Calculated properties

MS-PBEl run on VMo3S8 (P63/mmc, no. 194) finished: electronic density of states near the Fermi level (within about 0.4 eV) = 0.325 states/eV per atom
HSE06 hybrid DFT run on GaFePdHf (I-4m2, no. 119) finished: electronic density of states near the Fermi level (within about 0.4 eV) = 0.415 states/eV per atom, largest local magnetic moment (spin contribution) = 2.364 Bohr magnetons